isolated system of one neutral lithium atom and one neutral gold atom, lowest electronic state found, head-on collision, by centre-of-mass energy / scalar-relativistic r2SCAN (remark: not checked against measurements) / distance of closest approach (at 1000 eV): 0.3582 Å / distance of closest approach (at 3000 eV): 0.2239 Å
isolated neutral As–As atom pair, lowest electronic state found, head-on collision, by centre-of-mass energy / scalar-relativistic Hartree-Fock (remark: not checked against measurements) / distance of closest approach (at 1 eV): 1.809 Å / distance of closest approach (at 3 eV): 1.705 Å / distance of closest approach (at 10 eV): 1.531 Å / distance of closest approach (at 30 eV): 1.314 Å / distance of closest approach (at 100 eV): 1.039 Å / distance of closest approach (at 300 eV): 0.811 Å
isolated system of one neutral carbon atom and one neutral silicon atom, lowest electronic state found, head-on collision, by centre-of-mass energy / scalar-relativistic r2SCAN (remark: not checked against measurements) / distance of closest approach (at 1000 eV): 0.2885 Å / distance of closest approach (at 3000 eV): 0.1603 Å
isolated system of one neutral selenium atom and one neutral zirconium atom, lowest electronic state found, head-on collision, by centre-of-mass energy / scalar-relativistic MP2 (remark: not checked against measurements; less sure, as one determinant describes the pair poorly) / distance of closest approach (at 100 eV): 1.125 Å
an isolated pair of neutral Sc and Re atoms, lowest electronic state found, head-on collision, by centre-of-mass energy / scalar-relativistic MP2 (remark: not checked against measurements; lacks spin-orbit coupling, which matters here; far from CCSD(T), as second order isn't enough) / distance of closest approach (at 3 eV): 1.546 Å / distance of closest approach (at 10 eV): 1.430 Å / distance of closest approach (at 30 eV): 1.269 Å
isolated system of one neutral potassium atom and one neutral silver atom, lowest electronic state found, head-on collision, by centre-of-mass energy / scalar-relativistic ωB97M-V (remark: not checked against measurements) / distance of closest approach (at 1 eV): 2.060 Å / distance of closest approach (at 3 eV): 1.886 Å / distance of closest approach (at 10 eV): 1.616 Å / distance of closest approach (at 30 eV): 1.348 Å / distance of closest approach (at 100 eV): 1.053 Å / distance of closest approach (at 300 eV): 0.813 Å
an isolated pair of neutral Be and Zn atoms, lowest electronic state found, head-on collision, by centre-of-mass energy / scalar-relativistic PBE0 (remark: not checked against measurements) / distance of closest approach (at 1 eV): 1.923 Å / distance of closest approach (at 3 eV): 1.622 Å / distance of closest approach (at 10 eV): 1.260 Å / distance of closest approach (at 30 eV): 0.946 Å / distance of closest approach (at 100 eV): 0.681 Å / distance of closest approach (at 300 eV): 0.4839 Å
isolated system of one neutral silver atom and one neutral cesium atom, lowest electronic state found, head-on collision, by centre-of-mass energy / scalar-relativistic MP2 (remark: not checked against measurements) / distance of closest approach (at 1000 eV): 0.731 Å / distance of closest approach (at 3000 eV): 0.527 Å
isolated system of one neutral helium atom and one neutral chlorine atom, lowest electronic state found, head-on collision, by centre-of-mass energy / scalar-relativistic LDA (remark: not checked against measurements) / distance of closest approach (at 1 eV): 1.601 Å / distance of closest approach (at 3 eV): 1.342 Å / distance of closest approach (at 10 eV): 1.026 Å / distance of closest approach (at 30 eV): 0.753 Å / distance of closest approach (at 100 eV): 0.529 Å / distance of closest approach (at 300 eV): 0.3483 Å
an isolated pair of neutral He and La atoms, lowest electronic state found, head-on collision, by centre-of-mass energy / scalar-relativistic Hartree-Fock (remark: not checked against measurements) / distance of closest approach (at 1 eV): 1.986 Å / distance of closest approach (at 3 eV): 1.667 Å / distance of closest approach (at 10 eV): 1.328 Å / distance of closest approach (at 30 eV): 1.009 Å / distance of closest approach (at 100 eV): 0.715 Å / distance of closest approach (at 300 eV): 0.4889 Å
isolated system of one neutral chlorine atom and one neutral argon atom, lowest electronic state found, head-on collision, by centre-of-mass energy / scalar-relativistic LDA (remark: not checked against measurements) / distance of closest approach (at 1000 eV): 0.4461 Å / distance of closest approach (at 3000 eV): 0.2858 Å
an isolated pair of neutral Kr and Zr atoms, lowest electronic state found, head-on collision, by centre-of-mass energy / scalar-relativistic ωB97M-V (remark: not checked against measurements) / distance of closest approach (at 1 eV): 2.420 Å / distance of closest approach (at 3 eV): 2.126 Å / distance of closest approach (at 10 eV): 1.804 Å / distance of closest approach (at 30 eV): 1.500 Å / distance of closest approach (at 100 eV): 1.178 Å / distance of closest approach (at 300 eV): 0.895 Å
an isolated pair of neutral H and Cr atoms, lowest electronic state found, head-on collision, by centre-of-mass energy / scalar-relativistic MP2 (remark: not checked against measurements) / distance of closest approach (at 1 eV): 1.134 Å / distance of closest approach (at 3 eV): 1.035 Å / distance of closest approach (at 10 eV): 0.847 Å / distance of closest approach (at 30 eV): 0.638 Å / distance of closest approach (at 100 eV): 0.4342 Å / distance of closest approach (at 300 eV): 0.2819 Å
isolated system of one neutral chlorine atom and one neutral iron atom, lowest electronic state found, head-on collision, by centre-of-mass energy / scalar-relativistic r2SCAN (remark: not checked against measurements) / distance of closest approach (at 1000 eV): 0.475 Å / distance of closest approach (at 3000 eV): 0.3183 Å
isolated system of one neutral manganese atom and one neutral antimony atom, lowest electronic state found, head-on collision, by centre-of-mass energy / scalar-relativistic LDA (remark: not checked against measurements) / distance of closest approach (at 1 eV): 1.855 Å / distance of closest approach (at 3 eV): 1.766 Å / distance of closest approach (at 10 eV): 1.598 Å / distance of closest approach (at 30 eV): 1.379 Å / distance of closest approach (at 100 eV): 1.107 Å / distance of closest approach (at 300 eV): 0.854 Å
isolated system of one neutral hydrogen atom and one neutral niobium atom, lowest electronic state found, head-on collision, by centre-of-mass energy / scalar-relativistic CCSD(T) (remark: not checked against measurements) / distance of closest approach (at 1000 eV): 0.1829 Å / distance of closest approach (at 3000 eV): 0.0973 Å
isolated system of one neutral sulfur atom and one neutral indium atom, lowest electronic state found, head-on collision, by centre-of-mass energy / scalar-relativistic Hartree-Fock (remark: not checked against measurements) / distance of closest approach (at 1000 eV): 0.568 Å / distance of closest approach (at 3000 eV): 0.3846 Å
isolated system of one neutral neon atom and one neutral aluminum atom, lowest electronic state found, head-on collision, by centre-of-mass energy / scalar-relativistic r2SCAN (remark: not checked against measurements) / distance of closest approach (at 1 eV): 1.882 Å / distance of closest approach (at 3 eV): 1.531 Å / distance of closest approach (at 10 eV): 1.233 Å / distance of closest approach (at 30 eV): 1.006 Å / distance of closest approach (at 100 eV): 0.777 Å / distance of closest approach (at 300 eV): 0.535 Å
isolated system of one neutral lanthanum atom and one neutral bismuth atom, lowest electronic state found, head-on collision, by centre-of-mass energy / scalar-relativistic Hartree-Fock (remark: not checked against measurements; lacks spin-orbit coupling, which matters here) / distance of closest approach (at 1 eV): 2.502 Å / distance of closest approach (at 3 eV): 2.310 Å / distance of closest approach (at 10 eV): 2.031 Å / distance of closest approach (at 30 eV): 1.728 Å / distance of closest approach (at 100 eV): 1.373 Å
isolated system of one neutral chlorine atom and one neutral chromium atom, lowest electronic state found, head-on collision, by centre-of-mass energy / scalar-relativistic PBE0 (remark: not checked against measurements) / distance of closest approach (at 1 eV): 1.632 Å / distance of closest approach (at 3 eV): 1.563 Å / distance of closest approach (at 10 eV): 1.410 Å / distance of closest approach (at 30 eV): 1.189 Å / distance of closest approach (at 100 eV): 0.913 Å / distance of closest approach (at 300 eV): 0.699 Å
isolated system of one neutral magnesium atom and one neutral mercury atom, lowest electronic state found, head-on collision, by centre-of-mass energy / scalar-relativistic CCSD(T) (remark: not checked against measurements) / distance of closest approach (at 1 eV): 2.345 Å / distance of closest approach (at 3 eV): 2.020 Å / distance of closest approach (at 10 eV): 1.662 Å / distance of closest approach (at 30 eV): 1.356 Å / distance of closest approach (at 100 eV): 1.057 Å / distance of closest approach (at 300 eV): 0.801 Å
isolated system of one neutral zirconium atom and one neutral technetium atom, lowest electronic state found, head-on collision, by centre-of-mass energy / scalar-relativistic Hartree-Fock (remark: not checked against measurements) / distance of closest approach (at 3 eV): 1.850 Å / distance of closest approach (at 10 eV): 1.576 Å / distance of closest approach (at 30 eV): 1.362 Å / distance of closest approach (at 100 eV): 1.123 Å / distance of closest approach (at 300 eV): 0.906 Å / distance of closest approach (at 1000 eV): 0.667 Å
an isolated pair of neutral As and Tl atoms, lowest electronic state found, head-on collision, by centre-of-mass energy / scalar-relativistic PBE0 (remark: not checked against measurements) / distance of closest approach (at 300 eV): 0.938 Å / distance of closest approach (at 1000 eV): 0.695 Å / distance of closest approach (at 3000 eV): 0.510 Å
isolated system of one neutral niobium atom and one neutral lanthanum atom, lowest electronic state found, head-on collision, by centre-of-mass energy / scalar-relativistic MP2 (remark: not checked against measurements) / distance of closest approach (at 30 eV): 1.477 Å / distance of closest approach (at 100 eV): 1.222 Å / distance of closest approach (at 300 eV): 0.968 Å / distance of closest approach (at 1000 eV): 0.709 Å / distance of closest approach (at 3000 eV): 0.511 Å